We ran DFT (r2SCAN) on tetragonal Ta2B (space group I4/mcm) and found that its shear modulus is 194 GPa and its Young's modulus is 466 GPa.
When rocksalt SrS is calculated with HSE06 with spin-orbit coupling, the linear coefficient of the conduction edge's spin splitting in HSE06 is 0.00 eV Å, the share of Rashba's pattern in the conduction edge's spins in HSE06 is 0.00 %, the valley splitting of the valence edge in HSE06 is 0.000 meV and the excess of the least direct gap over the band gap with spin-orbit coupling in HSE06 is 0.51 eV.